Calculated properties

bcc Mo Σ5 (210)[001] symmetrical tilt grain boundary with Sc impurity, solute concentration at the boundary of 1 atom/0.89 nm² | r2SCAN (remark: not checked against measurements) | free-surface segregation energy from a substitutional site in bulk Mo (negative if bound) (solute left where the cleavage finds it) -1.19 eV
Pd at the Mo(110)/TaN(0001) coincidence interface with Ta-terminated WC-type TaN, 1.05 nm² of interface per solute atom, surface cell ratio 15:14, relative rotation 0.4°, residual TaN strain 1.4% / -0.7% | r2SCAN (remark: not checked against measurements; an idealized interface, with no sites tried inside the TaN; the host has moments that may be an artifact) | free-surface segregation energy from a substitutional site in bulk Mo (negative if bound) (solute on the TaN fracture surface) -2.03 eV